DFT results

According to optB86b-vdW, an antiparallel HfS2 bilayer undergoing an interlayer translation from the AbC AcB to the AbC BaC registry (compressed along the stacking direction at 4 GPa, stacking written bottom first, anions in caps) (remark: not checked against measurements) has an ideal interlayer shear strength of 701 MPa.
According to optB86b-vdW, an antiparallel bilayer of PtS2 sliding from AbC AcB to AbC BaC stacking (at +2% biaxial strain, sites lettered from the bottom, anions in capitals) (remark: not checked against measurements) has an ideal interlayer shear strength of 581 MPa.